When Sn(Se) (q = 0) (8-fold site) in a sheet of W2SnS4Se2 (27-atom supercell) is calculated with DFT (PBEsol), the distance between the outermost atomic planes is 4.045 Å, the mean outward relaxation of the nearest neighbours around the defect is -0.056 Å and the greatest distance moved by any host atom is 0.616 Å.
We ran hybrid DFT (HSE06) on S(Pt) (q = 0) (next to 1 S and 5 Se) in a sheet of ordered PtS0.5Se1.5 (24-atom supercell) and found that its distance between the outermost atomic planes is 2.801 Å, its mean outward relaxation of the nearest neighbours around the defect is 0.051 Å and its greatest distance moved by any host atom is 0.153 Å.
We ran DFT (r2SCAN) on a neutral Nb vacancy (6-fold site) in a sheet of Nb2CSSe (35-atom cell) and found that its distance between the outermost atomic planes is 5.778 Å, its mean outward relaxation of the nearest neighbours around the defect is 0.010 Å and its greatest distance moved by any host atom is 0.145 Å.
We ran DFT (r2SCAN) on Bi(Se) (next to 1 Sn and 2 Ta) in a sheet of TaSnSSe3 (with 16.7% bismuth) and found that its distance between the outermost atomic planes is 3.844 Å, its average of the 3 shortest interatomic distances from the doping site is 2.896 Å and its relative variation of the area per atom is 2.909 %.
We ran HSE06+D3 on a two-dimensional structure of orthorhombic C2N2H5Cl in No. 36 (2 ML) and found that its distance between the outermost atomic planes is 8.056 Å and its mean spacing of neighbouring layers is 5.228 Å.
We ran DFT (PBEsol) on a neutral Se-on-S antisite (site 2 of 2) in a sheet of Sb2SSeTe (20-atom cell) and found that its distance between the outermost atomic planes is 7.008 Å, its mean outward relaxation of the nearest neighbours around the defect is 0.057 Å and its greatest distance moved by any host atom is 0.101 Å.
When Se(Sn) (q = 0) in a sheet of MnSnSe4 (36-atom supercell) is calculated with DFT (PBEsol), the distance between the outermost atomic planes is 3.058 Å, the mean outward relaxation of the nearest neighbours around the defect is -0.072 Å and the greatest distance moved by any host atom is 0.084 Å.
We ran hybrid DFT (HSE06) on Sb(Te) in a sheet of ordered MoS0.5SeTe0.5 (with 25% antimony) and found that its distance between the outermost atomic planes is 3.718 Å, its average of the 3 shortest interatomic distances from the doping site is 2.786 Å and its relative variation of the area per atom is -0.803 %.
When V(Se) (q = 0) (next to 3 In and 3 Sb) in a sheet of InSbSe3 (20-atom supercell) is calculated with DFT (PBEsol), the distance between the outermost atomic planes is 6.899 Å, the mean outward relaxation of the nearest neighbours around the defect is -0.063 Å and the greatest distance moved by any host atom is 0.570 Å.
We ran DFT (r2SCAN) on vanadium replacing zirconium in a sheet of ZrS2 (with 6.25% vanadium) and found that its distance between the outermost atomic planes is 2.900 Å, its average of the 6 shortest interatomic distances from the doping site is 2.428 Å and its relative variation of the area per atom is -1.094 %.
When a neutral Se vacancy (site 2 of 3) in a sheet of Hf2SSe3 (36-atom cell) is calculated with DFT (r2SCAN), the distance between the outermost atomic planes is 3.439 Å, the mean outward relaxation of the nearest neighbours around the defect is 0.381 Å and the greatest distance moved by any host atom is 0.408 Å.
When As substituting for O (next to 1 Cu) in a sheet of Sn3CuO4 (6.25% As) is calculated with DFT (r2SCAN), the distance between the outermost atomic planes is 2.655 Å, the average distance from the dopant site to its nearest neighbor is 2.284 Å and the relative variation of the area per atom is 2.255 %.
When a neutral Te-on-Ga antisite (site 5 of 5) in a sheet of InGa5Te3Se3 (36-atom cell) is calculated with DFT (r2SCAN), the distance between the outermost atomic planes is 6.285 Å, the mean outward relaxation of the nearest neighbours around the defect is 0.423 Å and the greatest distance moved by any host atom is 0.957 Å.
We ran DFT (r2SCAN) on Sb(Se) in a sheet of In2S2Se (with 25% antimony) and found that its distance between the outermost atomic planes is 6.371 Å, its average of the 6 shortest interatomic distances from the doping site is 3.002 Å and its relative variation of the area per atom is 0.074 %.
When V(Te) (q = 0) (next to 1 Hf and 2 Ti) in a sheet of Hf2TiSe4Te2 (27-atom supercell) is calculated with DFT (r2SCAN), the distance between the outermost atomic planes is 3.498 Å, the mean outward relaxation of the nearest neighbours around the defect is 0.335 Å and the greatest distance moved by any host atom is 0.375 Å.
When V(Sn) (q = 0) in a sheet of NbSn2S6 (36-atom supercell) is calculated with DFT (r2SCAN), the distance between the outermost atomic planes is 2.918 Å, the mean outward relaxation of the nearest neighbours around the defect is 0.093 Å and the greatest distance moved by any host atom is 0.311 Å.
When V(Se) (q = 0) (next to 1 Ga and 3 Rh) in a sheet of RhGaSe3 (20-atom supercell) is calculated with DFT (r2SCAN), the distance between the outermost atomic planes is 6.871 Å, the mean outward relaxation of the nearest neighbours around the defect is -0.166 Å and the greatest distance moved by any host atom is 0.613 Å.
We ran DFT (r2SCAN) on Br(Y) (q = 0) in a sheet of YBr3 (32-atom supercell) and found that its distance between the outermost atomic planes is 3.368 Å, its mean outward relaxation of the nearest neighbours around the defect is 0.053 Å and its greatest distance moved by any host atom is 0.097 Å.
When V(Se) (q = 0) (site 1 of 3) in a sheet of ZrSnSe4 (36-atom supercell) is calculated with DFT (r2SCAN), the distance between the outermost atomic planes is 4.448 Å, the mean outward relaxation of the nearest neighbours around the defect is 0.231 Å and the greatest distance moved by any host atom is 0.254 Å.
We ran HSE06+D3 on a two-dimensional structure of trigonal SrH2S2 in No. 164 (4 ML) and found that its distance between the outermost atomic planes is 23.33 Å and its mean spacing of neighbouring layers is 5.978 Å.
We ran DFT (r2SCAN) on Ge(Pt) (q = 0) in a sheet of Ge2PtS2Te2 (35-atom supercell) and found that its distance between the outermost atomic planes is 6.091 Å, its mean outward relaxation of the nearest neighbours around the defect is 0.083 Å and its greatest distance moved by any host atom is 0.110 Å.
When V(Se) (q = 0) in a sheet of Sn3S4Se2 (27-atom supercell) is calculated with DFT (r2SCAN), the distance between the outermost atomic planes is 3.562 Å, the mean outward relaxation of the nearest neighbours around the defect is 0.081 Å and the greatest distance moved by any host atom is 0.571 Å.
We ran DFT (r2SCAN) on V(Se) (q = 0) (site 7 of 8) in a sheet of ordered MoSe1.6Te0.4 (30-atom supercell) and found that its distance between the outermost atomic planes is 3.889 Å, its mean outward relaxation of the nearest neighbours around the defect is -0.007 Å and its greatest distance moved by any host atom is 0.148 Å.
When Se(S) (q = 0) in a sheet of ZnPSeS2 (30-atom supercell) is calculated with DFT (r2SCAN), the distance between the outermost atomic planes is 3.461 Å, the mean outward relaxation of the nearest neighbours around the defect is 0.050 Å and the greatest distance moved by any host atom is 0.070 Å.